Computed values

Within DFT-PBEsol, cubic La2CoSnO6 (space group Fm-3m) is found to have a magnetic moment of 0.30 μ_B/atom.
Within DFT (LDA), orthorhombic ZrTi2CoSi4 (space group Pmm2) is found to have a DOS near EF (about ±0.2 eV) of 0.557 states/eV per atom.
Within DFT-PBEsol, cubic titanium(IV) sulfide (TiS2) (space group Fd-3m) (using the SnS2 cell parameters) (remark: without LO-TO splitting) is found to have a highest Γ-point phonon frequency of 325 cm⁻¹.
Within PBE+SOC, tetragonal ordered CoGa0.5Al0.5 (space group P4/mmm) (biaxially strained by +1% in the (110) plane) is found to have a calculated electronic band gap of 0.00 eV.
Within PW91, a sheet of SnCuO2 is found to have a calculated electronic band gap of 0.00 eV.
monoclinic Ga2Al2GeO8 (space group Cm) was studied in DFT-PBEsol, where its ΔHf equals -2.37 eV atom⁻¹.
Within DFT-PBE, trigonal FeCoNi (space group P3m1) (biaxially strained by +1.5% in the (0001) plane) is found to have a lattice parameter a of 2.536 Å, a c-axis lattice parameter of 6.132 Å, a mass density of 8.431 g/cm3, a mean distance to the closest neighbouring atom of 2.506 Å, a shortest Ni–neighbor distance in the first coordination shell of 2.504 Å and a maximum first-shell bond length around nickel of 2.536 Å.
monoclinic Ge2SiN4 (space group Cc) was studied in HSE06@PBE, where its calculated lowest direct bandgap equals 4.251 eV.
monoclinic ordered Ge0.625Si0.375 (space group Cm) (biaxially strained by +1% in the (001) plane) was studied in DFT-r2SCAN, where its strain-induced change in total energy equals 2.297 meV per atom and its mean in-plane normal stress in the tension-positive convention equals 1.794 GPa.
Within DFT (LDA), cubic MgNiCr4O8 (space group F-43m) (biaxially strained by +1.2% in the (111) plane) is found to have a calculated electronic band gap of 0.00 eV.
Within SevenNet-0+D3(BJ) (machine-learned potential), rhombohedral Pb2Zn5STe6 (space group R3m) is found to have a ΔHf of -0.37 eV atom⁻¹.
Within DFT-PBEsol, tetragonal TaCo7 (space group P4/mmm) (remark: doubtful) is found to have a DOS near EF (about ±0.2 eV) of 1.030 states/eV per atom and a spin polarisation of the electronic states near the Fermi level of -63.83 %.